Within SevenNet-l3i5 (machine-learned potential), CoIrNb2Pd8 in P-4m2, #115 is found to have a lowest optical phonon frequency at Γ (imaginary shown as negative) of -100.7 1/cm.
Si2TaV in R-3m, #166 was studied in PET-MAD-S 1.6 (machine-learned potential), where its elastic stiffness coefficient c44 equals 121.5 GPa, its Poisson's ratio (Hill) equals 0.297, its polycrystalline longitudinal elastic wave velocity vl equals 5.656 km/s, its polycrystalline shear wave velocity equals 3.036 km/s and its Debye temperature from elastic constants equals 404.5 K.
Within HSE06 hybrid DFT, BrCl5Cs2Ge in I4mm, #107 is found to have a volume per atom of 32.9 Å^3/atom.
BInSb2 in R3m, #160 was studied in PET-OMat-S (machine-learned potential), where its ΔEf equals 0.42 eV atom⁻¹.
Within revTPSS, Mo3W in Fm-3m, #225 (at a pressure of 5 GPa) is found to have a volume per atom of 15.3 Å^3/atom.
S3SeTa8 in I4mm, #107 (at a pressure of 12 GPa) was studied in DFT-LDA, where its electronic DOS in a window of about ±0.4 eV centered on the Fermi energy equals 0.488 states/eV per atom.
RuFeCoGa in P4/nmm was studied in MACE-MPA-0 (machine-learned potential), where its energy relative to the ordered F-43m structure equals 4.510 meV/atom.
Co5CuIn6 in Cmmm, #65 was studied in DFT (PBEsol), where its polycrystalline longitudinal elastic wave velocity vl equals 4.617 km/s, its polycrystalline shear wave velocity equals 2.298 km/s and its Debye temperature from elastic constants equals 312.4 K.
Ge2PbSSe2 in Imm2, #44 (at a pressure of 2 GPa) was studied in r2SCANh, where its calculated minimum direct band gap equals 0.604 eV and its optical transition energy (median) equals 3.009 eV.
Cd3Mg3S4Se2 in P3m1, #156 was studied in DFT (PBEsol), where its harmonic average of the effective mass of holes over crystal directions equals 0.454 m_0, its Hill-averaged shear modulus GH equals 16.26 GPa, its modulus of elasticity (Hill average) equals 44.46 GPa, its elastic stiffness coefficient c11 equals 79.62 GPa and its elastic stiffness coefficient c12 equals 47.74 GPa.
Within r2SCAN meta-GGA, LiO5PV in Aem2, #39 is found to have a magnetic moment of 0.12 μB per atom.
Ag2Au5Mn in I4/mmm, #139 was studied in SevenNet-0 (machine-learned potential), where its bulk modulus B equals 108 GPa.
Within HSE06 hybrid DFT, AsB6NP4 in P3m1, #156 is found to have a calculated band gap Eg of 1.08 eV.
Within r2SCAN meta-GGA, CoSiW in F-43m, #216 is found to have a volume per atom of 14.0 Å^3/atom.
CoCuNdP2 in I-4m2, #119 was studied in PBEsol+DMFT (remark: 4f levels left out), where its calculated band gap Eg equals 0.00 eV.
Within MN12-SX, Ba2GaPd4Zn3 in P-4m2, #115 is found to have a calculated band gap Eg of 0.00 eV.
LiZrCoPb in P4222 was studied in PBEsol+DMFT, where its largest local d moment surviving at long times in the paramagnet equals 0.562 Bohr magnetons, its maximum equal-time d-shell moment equals 1.469 Bohr magnetons and its quasiparticle mass enhancement factor m*/mb equals 1.738.
RbYbSe2 in R-3m (+1% biaxial strain in the (0001) plane, other dimensions held) was studied in HSE06 hybrid DFT (remark: doubtful: two programs disagree under PBEsol), where its ⟨σ∥⟩ (tension positive) equals 0.961 GPa.
Hg3MgS4 in C2/m, #12 was studied in PET-OMAD-S (machine-learned potential), where its lowest optical phonon frequency at Γ (imaginary shown as negative) equals -59.45 1/cm.
Pt2S8SnTi in C2/m, #12 (ε_[001] = -0.8%, uniaxial) was studied in PET-OMAD-S+D3(BJ) (machine-learned potential), where its volume per atom equals 18.9 Å^3/atom.
Within r2SCAN meta-GGA, indium(I) selenide in Pnnm, #58 (at a pressure of 2 GPa) is found to have an a of 11.29 angstrom, a lattice parameter b of 15.12 angstrom, a unit-cell parameter c of 3.786 angstrom, a calculated density of 6.343 g cm⁻³, a mean NN distance of 2.788 angstrom and a shortest Se–X distance (X in the first shell) of 2.740 angstrom. Measurements on In2Se (phase not stated) at ambient pressure find a density of 6.17 g/cm³.
Within r2SCAN meta-GGA, NiPtCuAl3 in Pmm2 is found to have an electronic DOS in a window of about ±0.2 eV centered on the Fermi energy of 0.410 states/eV per atom.
Within DFT (PBEsol), GaMnNiPt in F-43m, #216 is found to have a lowest optical phonon frequency at Γ (imaginary shown as negative) of 117.2 1/cm.
Ba2GdO6Re in Fm-3m, #225 was studied in PBE+U, where its ΔEf equals -3.02 eV atom⁻¹.